Computed values

Compound, Space group, System, Theory, Remark, Result
orthorhombic AgBiZnO4, "Imma, No. 74", -, r2SCAN with spin–orbit coupling, "The undoped crystal's own electrons and holes change the coefficient by 10 μV/K or more up to 10²¹ per cm³ at 300 K, up to 10²¹ at 600 K and up to 10²¹ at 900 K, and the second set's often at heavier doping and lower temperature too. Those values, of which some even have their sign reversed, hang on the overlap, and on giving electrons and holes the same relaxation time. r2SCAN can close a real gap. HSE06 gives these bands a gap of 0.37 eV; The holes are so heavy that they may hop rather than move in bands, which the calculation assumes", undoped carriers of each sign (300 K) 1.2e+20 per cm³; undoped carriers of each sign (600 K) 2.4e+20 per cm³; undoped carriers of each sign (900 K) 3.8e+20 per cm³
tetragonal BaRuIrGe2, "I-4m2, No. 119", -, PBEsol with spin–orbit coupling, -, plasma energy (a) 2.9 eV; plasma energy (c) 4.4 eV
PtGaO4, I41md, at 300 K, DFT-r2SCAN, -, frequency below which heat is carried (50%) 83 cm-1; frequency below which heat is carried (90%) 186 cm-1
orthorhombic SrZnO2, "Pna21, No. 33", -, DFT-r2SCAN, signs depend on the cell's orientation, piezoelectric strain coefficient (d15) -24.6 pC/N; piezoelectric strain coefficient (d24) -13.0 pC/N; piezoelectric strain coefficient (d31) -2.8 pC/N; piezoelectric strain coefficient (d32) -45.4 pC/N; piezoelectric strain coefficient (d33) 49.5 pC/N